Computed values

r2SCAN gives the (100) surface of MoFePtNi (space group I-4m2) (3.6 Å film) (remark: doubtful) a work function of 4.73 eV.